Simulation summary

At the r²SCAN level, WSiGe (P3$_{2}$12) shows a lowest optical phonon at the zone centre (negative if imaginary) of 129.7 cm⁻¹. At the BEEF-vdW level, SnCuRhTi (F$\bar{4}$3m) shows a lowest optical phonon at the zone centre (negative if imaginary) of 108.9 cm⁻¹. According to PET-OMAD-S (machine-learned potential), GaAgHf (P$\bar{6}$m2) has a lowest optical phonon at the zone centre (negative if imaginary) of 81.97 cm⁻¹. At the r²SCAN level, Ga$_{2}$CuLiSe$_{4}$ (I$\bar{4}$2m) (+1% uniaxial strain parallel to [100]) shows a lowest optical phonon at the zone centre (negative if imaginary) of 71.05 cm⁻¹. At the PBEsol level, Ti3Si4C7 (R3m) shows a lowest optical phonon at the zone centre (negative if imaginary) of 36.27 cm⁻¹. According to r²SCAN, Ga$_{5}$InAs$_{6}$ (P31m) has a lowest optical phonon at the zone centre (negative if imaginary) of 56.36 cm⁻¹, a mean lattice thermal conductivity at 300 K of 22.20 W/(m K), a lattice thermal conductivity across the c axis at 300 K of 21.81 W/(m K), a lattice thermal conductivity along the c axis at 300 K of 22.97 W/(m K) and a mean lattice thermal conductivity at 300 K with a single isotope of each element of 22.43 W/(m K). According to r²SCAN, TlNa$_{2}$AsSe$_{4}$ (I$\bar{4}$2m) has a lowest optical phonon at the zone centre (negative if imaginary) of 23.72 cm⁻¹, a mean electronic relative permittivity of 5.570 and a long-wavelength refractive index (mean over directions) of 2.360. According to PBEsol, LiCsGeF$_{6}$ (P312) (using the RbLiGeF$_{6}$ cell parameters) has a lowest optical phonon at the zone centre (negative if imaginary) of 53.54 cm⁻¹, a mean electronic relative permittivity of 2.087, a long-wavelength refractive index (mean over directions) of 1.445 and a birefringence (extraordinary less ordinary index) of 0.011.